With r2SCAN+rVV10, we obtain for wurtzite AlN with B on 4.17% of the cation sites ((0001) film at +1% biaxial strain, one quasi-random Al46B2N48 cell, single domain) an e33 (clamped-ion) of -0.39 C/m², an internal-strain term of e33 of 2.06 C/m² and a clamped-ion component C33 of the elastic tensor of 464 GPa.
With DFT (PBEsol), we obtain for V_Zn-mediated Cu_Zn diffusion in ZnO (path: the lowest for long-range travel within one plane, charge -2) (remark: a rival form or path lies close; the supercell may bias an open shell's anisotropy; not checked against measurements) a biaxial strain sensitivity of the activation energy for migration, (001) plane, tension positive of 82 meV/%, a lowest (signed) strain coefficient of the migration energy among orientations, under uniaxial tension along [100] of -24 meV/% and a max. dE_m/dε over orientations (uniaxial stress ∥ [100], tensile ε > 0) of 89 meV/%.
Calculations on a surface Ru atom (bonded to 6 Al and 4 Ru, and to C of the adsorbate; 0.1 Å above the adsorbate-free surface's top heavy atom; one of 2 alike) beside intact adsorbed CH3 on clean RuAl(110) surface (adsorbed at an areal density of 1.00/nm²) with PBEsol ΔSCF on r2SCAN+rVV10 geometries (remark: its lab check passed, but had no case like this; its calibration, in a metal, may not carry over) yield a Ru 3d5/2 binding energy (referenced to the Fermi level, calibrated to one measured line) of 278.78 eV.
With r2SCAN meta-GGA, we obtain for an extra K atom in amorphous silicon oxycarbide with 9% C and no H (charge +1, mean over cells) (remark: the glass is a bond-switching model) a K Bader charge, initial configuration of migration of 0.93 e, a M_tot (initial state of migration) of 0 μ_B, a distance from K to its nearest atom at the start of migration of 2.78 Å and a strain energy of the glass in the initial state of migration of 0.22 eV.